K₂ZnMn₂O₆ (#20) by PBE+U -> heat of formation -1.74 eV per atom
GeBi2Te4, sheet, +1% uniaxial strain along a shortest lattice vector by PBE (remark: doubtful) -> VBM depth below vacuum 4.64 eV